Simulation summary

amorphous InGaZnO4 of low density (5.53 g/cm³), Ga atom (neighbours O at 1.82, 1.82, 1.85 and 1.91 Å; nearest metal In at 2.99 Å; 2.52 Å from the defect) at interstitial H (charge +1; as a hydroxyl; nearest metals Zn at 2.4 Å, Ga at 2.5 Å, Ga at 2.5 Å, In at 2.6 Å and In at 3.0 Å); r²SCAN (remark: such values missed their lab check; a learned potential made the glass; the sign means little, as η is near 1); nuclear quadrupole coupling constant C_Q of ⁷¹Ga 19.3 MHz; ηQ 0.90
the reaction Ru(C6H6)(chd)* → Ru(chd)* + C6H6* on Ru/Si-terminated CsCl-type RuSi(110), chd: 1,3-cyclohexadiene; harmonic transition-state theory on RPBE//rev-vdW-DF2 (remark: only an estimate, as no saddle converged; the reactant is unbound in this method, so this means little); log10 of the forward rate coefficient in s⁻¹ at 200 °C -15.6; log10 of the forward rate coefficient in s⁻¹ at 300 °C -10.6; log10 of the forward rate coefficient in s⁻¹ at 400 °C -7.1
bare (0001)-oriented cobalt surface, Mo atom (in F5Mo; bonded to 5 F, and to Co of the surface) of the adsorbed product of the step MoF6 → MoF5* + F*, adsorbed at a surface density of 1.19 × 10¹⁴ per cm²; r²SCAN ΔSCF on r²SCAN+rVV10 geometries (remark: its lab check passed, but had no case like this; its calibration, in a metal, may not carry over; the product may have lower forms; about the mean of a spin-split line; less sure for a transition metal in a compound); Mo 3d5/2 core-level binding energy relative to EF (calibrated against one experimental peak) 229.40 eV
Al(EtCp)(CH3)2 adsorbed on Al/Ir-terminated IrAl(110); rev-vdW-DF2; change in zero-point vibrational energy (ZPVE) upon adsorption 0.03 eV; adsorbate net charge from Bader charge analysis 0.05 e; ΔWF on adsorption, 1.79 nm² per adsorbate -0.70 eV; highest harmonic vibrational frequency of the adsorbate 3058 cm^-1